DFT results

* PbS3SeSr3 (space group Pm-3m, no. 221): r2SCAN+rVV10 compression modulus 54 GPa
* F2K4O2 (space group C2/m, no. 12): r2SCAN+rVV10 compression modulus 36 GPa
* Sc5Sn3O (space group P63/mcm): r2SCAN+rVV10 compression modulus 94 GPa
* Ca2CrO6Ru (space group P21/c, no. 14): r2SCAN+U compression modulus 185 GPa
* Sc2OS (space group P-3m1): r²SCAN compression modulus 110 GPa
* F2Ni4O8PV (space group P21/c, no. 14): r2SCAN+U compression modulus 124 GPa
* HfTi2TaN4 (space group C2/m): r²SCAN compression modulus 301 GPa
* NaCaGa3P4 (space group Pmm2): r²SCAN compression modulus 70 GPa
* Ge9Ir2V2 (space group Imm2, no. 44): r²SCAN compression modulus 99 GPa
* Na4RhH4 (space group I4/m): r²SCAN compression modulus 28 GPa
* ordered NbSe0.5S0.5 (space group P-6m2, no. 187): r²SCAN compression modulus 171 GPa
* Ba2CuO6W (space group I4/mmm, no. 139): r2SCAN+U compression modulus 130 GPa